1. monoclinic HfO<sub>2</sub>, Sr<sub>Hf</sub>-Cu<sub>i</sub> complex, charge +2, spin 1/2, about C1 symmetry, nucleus: Cu with 4 O at 1.81 to 1.83 Å and 2 Hf at 2.58 to 2.59 Å, part of the defect, 3.7 Å from the atom with the most spin: HSE06 (remark: not checked against measurements) ⁶³Cu quadrupole coupling constant C<sub>Q</sub> 59.8 MHz, electric field gradient asymmetry parameter 0.16
2. amorphous In-Ga-Zn-O (In:Ga:Zn = 1:2:1), Zn atom (bonded to 4 O at 1.99 to 2.14 Å), quenched structure 5, no defects: r²SCAN (remark: such values missed their lab check; a learned potential made the glass) zinc-67 quadrupolar coupling C_Q -24.0 MHz, quadrupolar asymmetry parameter η<sub>Q</sub> 0.60
3. As vacancy with added H near the Al<sub>2</sub>O<sub>3</sub>/As-terminated GaAs(001) interface, 0.7 Å inside the GaAs from interface 1, where its top As-terminated (001) surface meets Al<sub>2</sub>O<sub>3</sub>: HISS (remark: one site in one model; one charge is only metastable; its depth differs with its charge; the same calculation in HSE06 missed its lab check) trap energy E<sub>T</sub> − E<sub>V</sub> for the +2/0 transition, with respect to the GaAs valence band -0.07 eV, trap energy E<sub>T</sub> − E<sub>V</sub> for the +1/0 transition, with respect to the GaAs valence band -0.98 eV
4. TaN (P-6m2), Zn<sub>Ta</sub> center: optB86b-vdW on r2SCAN geometries (remark: not checked against measurements) solution energy of Zn relative to bulk Zn and bulk Ta 4.07 eV
5. initially bare amorphous InGaZnO4, then modified (added HF: 7.7 per nm²), recoil ejection of H2O from the surface, kick along the outward normal to the group H2O as a whole, which has 1 O-Zn bond to the surface and whose O lies 0.65 Å below the highest atom, 1.16 nm² cell at 0 K: PBEsol on r2SCAN geometries (remark: not checked against measurements; a learned potential made the glass) unrelaxed binding energy of H<sub>2</sub>O (cost of removal as a neutral unit, all atoms fixed) 1.63 eV
6. a free-standing (010) film of 6 cation layers cut from polar orthorhombic (Pca21) HfO2, polar axis c, 2×1 cell, bare, doped with 2 La for Hf and 1 O vacancy per 53 Å² cell, dopants in the outermost cation layer at the face with the higher vacuum level before doping: PBEsol on r2SCAN+rVV10 geometries (remark: the same calculation in r2SCAN+rVV10 missed its lab check; includes a lasting rearrangement of the host; includes the doped film's leaving its phase with the dopants in the middle) dopant segregation energy (mid-film reference, negative when segregation is favored) -0.238 eV per La
7. reaction Rh(CH<sub>2</sub>CHCHCH<sub>2</sub>)* + O* → Rh(CH<sub>2</sub>CHCHCH)* + OH* on the Rh(100) surface: rev-vdW-DF2 (remark: this method missed its lab check) reaction barrier referenced to the separately adsorbed reactants 1.24 eV
8. (001)-oriented polar orthorhombic Hf<sub>0.5</sub>Zr<sub>0.5</sub>O<sub>2</sub> (space group Pca2_1) between short-circuited titanium-terminated TiN(111) electrodes, 8-cation-plane film, ordered alloy, TiN (rock salt) strained in-plane to the film, abrupt interfaces, single domain, P referenced to cubic fluorite, W replacing the metal in the electrode's interfacial plane at the top interface, P pointing toward the top interface: RPBE on r2SCAN+rVV10 geometries (remark: not checked against measurements; the reference film became distorted at an interface) ΔΦ<sub>B</sub>,n,top relative to the unmodified interface 1.12 eV
9. (0001)-oriented β-Si<sub>3</sub>N<sub>4</sub> with 6.0 NH<sub>2</sub> and 6.0 NH surface species per nm², band of the C-H stretch of CH2 bonded to C and N (the higher in wavenumber of 2 such; one mode per cell) at the reacting site before the step N-Hf(NH2)(NEtMe)2* + NH3 → N-Hf(NH2)2(NEtMe)* + HNEtMe (earlier: Hf(NEtMe)4 binds at N-H and loses NEtMe as HNEtMe, then NH3 replaces the grafted group's NEtMe with NH2, releasing HNEtMe), 1.5 nm² per periodic cell: rev-vdW-DF2 (remark: such values missed their lab check in r2SCAN+rVV10) harmonic frequency 2943 cm-1
10. polar Pca2₁ Hf<sub>0.5</sub>Zr<sub>0.5</sub>O<sub>2</sub> containing Sr on 6.25% of cation sites together with compensating O-site vacancies on 3.12% of O sites, 0% biaxial strain relative to the polar phase's (001) plane, lowest-energy orientation for this phase, one Hf<sub>15</sub>Zr<sub>15</sub>Sr<sub>2</sub>O<sub>62</sub> SQS cell: r2SCAN+rVV10 effective coordination number of Sr 6.2, mean bond length around Sr 2.452 Å, effective coordination number of Hf 6.6, mean bond length around Hf 2.126 Å, effective coordination number of Zr 6.4, mean bond length around Zr 2.138 Å
11. 4H-polytype SiC(0001) otherwise covered by H, reaction H(g) + Cl* → HCl(g) (abstraction by a radical) at a surface Si atom, neighbouring Si capped by H, 0.98 nm² simulation cell: r2SCAN+rVV10 d(H–Cl) at the TS (bond formed) 1.51 Å, transition-state interatomic distance of the Si–Cl bond broken in the reaction 2.38 Å, minimum possible magnitude of the imaginary frequency at the saddle point 326 cm-1
12. otherwise unpassivated Si(001)-(2×1), reaction CH3* + H* → CH4(g) (recombinative desorption) at facing atoms of two dimer rows (Ge-CH3 and Ge-H), in-plane supercell area 2.36 nm²: HSE06-D3(BJ)//r2SCAN+rVV10 (remark: not checked against measurements; a bare dimer is flat rather than buckled in some state; a state with two lone dangling bonds may have a lower, spin-polarized form) reaction energy with products at infinite separation 0.73 eV
13. low-cristobalite SiO<sub>2</sub> (101) facet terminated by single silanols at 4.9/nm², C atom (in a molecule with no bond to the surface; bonded to 3 H and Si; one of 3 alike) of intact adsorbed SiMe3(NH2), 0.61 nm⁻² coverage: HSE06 ΔSCF on r2SCAN+rVV10 geometries (remark: not checked against measurements) core-level C 1s binding-energy shift (relative to C bonded to 3 H and Si in gaseous SiMe3(NH2)) 0.01 eV
14. α-Al<sub>2</sub>O<sub>3</sub> (R-3c), Pt<sub>i</sub> center, charge -1, spin 1/2, about C1 symmetry, nucleus: O with 3 Al at 1.78 to 1.89 Å and 1 Pt at 2.24 Å, 2.24 Å from the atom with the most spin: r2SCAN on HSE06 geometries (remark: this charge is never the stable one) eQV_zz/h at the ¹⁷O nucleus -1.45 MHz, spin-up minus spin-down electron count in the atom's Voronoi cell 0.109 electrons
15. amorphous In-Ga-Zn-O (In:Ga:Zn = 2:3:1), Zn atom (bonded to 4 O at 1.91 to 1.99 Å), quenched structure 4, no defects: HSE06 on r2SCAN geometries (remark: such values missed their lab check; a learned potential made the glass) zinc-67 quadrupolar coupling C_Q 5.2 MHz
16. clean Mo(110), Cl atom (in Cl4Ta; bonded to Ta, and to 2 Mo of the surface; one of 2 alike) of the adsorbed product of the step TaCl5 → TaCl4* + Cl*, 0.89 nm⁻² coverage: r2SCAN ΔSCF on r2SCAN+rVV10 geometries (remark: not checked against measurements; the product may have lower forms) ΔE<sub>B</sub>(Cl 2p3/2) + Φ(adsorbate-free surface), relative to the average over 5 Cl bonded to Ta in gaseous TaCl<sub>5</sub> -2.10 eV, initial-state part of the Cl 2p3/2 shift (relative to Cl bonded to Ta in gaseous TaCl5, a mean over 5 such atoms, after adding the adsorbate-free surface's work function) 0.39 eV, final-state (screening) part of the Cl 2p3/2 shift (relative to Cl bonded to Ta in gaseous TaCl5, a mean over 5 such atoms, after adding the adsorbate-free surface's work function) -2.49 eV
17. Al<sub>7</sub>BN<sub>8</sub> (Cm), Cr<sub>B</sub> center, chemically ordered alloy: r2SCAN with HSE06 band edges (remark: less sure for a partly filled d or f shell; a charge may not be stable; an unsure finite-size correction; the host's gap may be too narrow; this method missed its lab check) trap level E<sub>t</sub> − E<sub>v</sub> (+3/+2) 0.06 eV, trap depth E<sub>c</sub> − E<sub>t</sub> (+3/+2) 5.02 eV
18. Si2N2O (Cmc21), C on N's site next to a vacancy of N, in its lowest form at each charge: r²SCAN (remark: the pair may not be bound; not checked against measurements) lowest principal elastic dipole moment at charge -2 and E<sub>F</sub> = E<sub>v</sub> (positive sign: defect expands the lattice) -8.4 eV, median eigenvalue of P<sub>ij</sub> for q = -2 and E<sub>F</sub> = E<sub>v</sub> (positive = lattice expansion) 8.8 eV, largest eigenvalue of the defect force-dipole tensor at charge -2, with the Fermi level at the valence band edge (positive when the defect expands the lattice) 26.3 eV
19. surface reaction H<sub>2</sub>O_ads → OH_ads + H_ads on Ru(10-15) with 5.9 × 10¹⁴ cm⁻² of preadsorbed C<sub>2</sub>H<sub>5</sub>, slab cell with a surface area of 1.35 nm²: harmonic transition-state theory on RPBE//rev-vdW-DF2 (remark: the layer has a lower arrangement that the search missed; the search may have missed a lower arrangement of the layer; any barrier to entering the layer is left out) log10 of the reactive sticking probability at 300 °C, assuming no blocking by the layer -12.4
20. anatase TiO2 (I41/amd), Fe on Ti's site, net spin 4 μB at charge 0 and 5 μB at charge -1: DD-r2SCAN (remark: such barriers missed their lab check, and real ones can be far lower) electron capture barrier E<sub>b</sub> (classical, CCD, initial charge state q = 0) 0.52 eV, Marcus barrier for conduction-band electron capture by the 0 charge state 0.59 eV
21. hydroxylated hexagonal La2O3(0001), with 10.0 OH per nm², reaction O-H* + O-Zr(NMe2)3* → (O)2Zr(NMe2)2* + HNMe2 (later ligand exchange; following O-H* + Zr(NMe2)4 → O-Zr(NMe2)3* + HNMe2; the grafted Zr is bonded to one O and two OH of the surface), 1.20 nm² cell: rev-vdW-DF2//r2SCAN+rVV10 (remark: r2SCAN+rVV10 missed its lab check on barriers) E<sub>act</sub> 0.21 eV, energy barrier of the reverse surface reaction, from adsorbed products 0.74 eV, overall kinetic barrier for reaction and desorption (largest cumulative climb between any state and a later one) 0.59 eV
22. a-InGaO (In:Ga = 1:5), O atom (bonded to 4 Ga; 2.60 Å from the defect) at an O vacancy holding two H (charge 0; as two H on metals; the missing O was bonded to 3 Ga; nearest metals Ga at 1.9 Å, Ga at 1.9 Å, Ga at 2.1 Å, Ga at 3.1 Å and Ga at 3.6 Å): r²SCAN (remark: such values missed their lab check; a learned potential made the glass) C_Q (e²qQ/h) of ¹⁷O -4.54 MHz, quadrupolar asymmetry parameter η<sub>Q</sub> 0.74
23. GaN(10-10) + 18.3 H/nm² (adsorbed on the bare surface), reaction H(g) → H(surface), 0.99 nm² slab cell: RPBE//r2SCAN+rVV10 (remark: not checked against measurements; a rebuilt layer, which a real surface needn't reach) integral reaction energy at this coverage, averaged from zero coverage -2.73 eV
24. cubic In<sub>2</sub>O<sub>3</sub>, Mg<sub>In</sub>-Zr<sub>In</sub> complex, charge 0, on the In site with 6 O at 2.18 Å and the In site with 6 O at 2.13 to 2.23 Å, atom: Mg with 6 O at 2.11 to 2.23 Å, part of the defect: PBEsol ΔSCF on r2SCAN geometries (remark: such values missed their lab check, which had only other elements; the frozen core may make Mg's shifts 10 to 20% too large) Mg 2p core-level binding energy shift relative to substitutional Mg on the In site in charge state -1 0.48 eV
25. Ni (Fm-3m), free-standing (111) slab, 0.4 nm thick,, 2-atomic-layer-thick film: r2SCAN on rescaled PBEsol geometries (remark: this method missed its lab check on elements' work functions) work function Φ 5.01 eV
26. product complex of the gas-phase ligand exchange Ir(Me-amd)(CO)2 + SiH2Cl2 → IrCl(CO)2 + SiH2ClN(C(CH3)(NCH3))(CH3), singlet; Me-amd: N,N'-dimethylacetamidinate: ωB97X-D3(BJ) Si–N distance (bond formed in the reaction) 1.76 Å, Si-N Mayer bond order (bond formed by the reaction) 0.99
27. the aqueous cleavage of the Ga-O bond of Ga(OH)F(H2O)-OGa(OH)2(H2O) (a cluster model of Ga2O3) by H2O2 (keeping its O-O bond), 3 further explicit waters, etchant at 1 mol/L, a path on which the metal first binds the new group: LC-ωPBE-D3(BJ)/SMD//B3LYP-D4 (remark: this method missed its lab check; the metal has fewer neighbors than in many solids, so may react far more easily than its film; the metal may hold too few waters; ωB97M-V's barriers on metals are below measured ones; forms with a further bridge, which can be much lower, were left out) ΔG‡ at 25 °C (maximum rise in G from the reactants or any prior minimum) 37.9 kJ/mol, log10 of the reaction rate per bond in 1/s from the Eyring equation at 25 °C with 1 M etchant 6.1
28. cleavage of the Ge-O bond in the Ge model cluster GeH(GeH<sub>3</sub>)<sub>2</sub>-OH by aqueous H<sub>3</sub>PO<sub>4</sub>, 3 additional explicit H₂O, etchant at 1 mol L⁻¹, associative reaction path: PBE0-D3(BJ)/SMD//B3LYP-D4 (remark: this method missed its lab check; the change with temperature is unreliable; rough, as its top isn't a saddle) log10 of the reaction rate per bond in 1/s from the Eyring equation at 80 °C with 1 M etchant 3.9
29. amorphous In-Ga-Zn-O (In:Ga:Zn = 1:1:2), In atom (bonded to 5 O; 3.88 Å from the defect) at an O vacancy holding one H (charge -1; as H on metal; the missing O was bonded to 1 In, 1 Ga and 1 Zn; nearest metals Ga at 1.7 Å, In at 2.2 Å, Zn at 2.4 Å, Zn at 3.1 Å and Zn at 3.2 Å): HSE06 on r2SCAN geometries (remark: such values missed their lab check, which had only other elements; a learned potential made the glass; it may ionize in a larger cell; metals trap two of the electrons, and in HSE06 such forms are almost never as stable as charge +1) ¹¹⁵In C_Q 240 MHz
30. monoclinic ZrO2 (P21/c), interstitial vanadium (V, which isn't a vacancy), in the lowest form on its migration path: DD-r2SCAN (remark: a rival form or path lies close; not checked against measurements) Ω<sub>rel</sub> for q = +2 with E<sub>F</sub> at the valence-band maximum 6.4 Å^3, V<sub>rel</sub> (q = +2, E<sub>F</sub> = CBM) 7.0 Å^3
31. (110)-oriented silicon with hydrogen surface termination outside the reaction site, band of the Si-H stretch of SiH bonded to three Si (2 modes per cell) at the reacting site after the step SiHCl3(g) → SiHCl2* + Cl* (at two bonded surface atoms (bare Ge and bare Ge)), 1.3 nm² per periodic cell: PBEsol (remark: the product may have lower forms) mean harmonic wavenumber weighted by IR intensity 2113 cm-1
32. atomic H adsorbed on Al-terminated θ-CuAl2(001) precovered with 7.5 I per nm², 1.46 nm² cell: RPBE//rev-vdW-DF2 (remark: the same calculation in rev-vdW-DF2 missed its lab check on clean surfaces; the surface itself rearranges; may include a further rebuilding of the surface) energy of formation from H<sub>2</sub>(g) 0.21 eV, change in adsorption energy relative to the clean surface (positive = weaker binding) 0.24 eV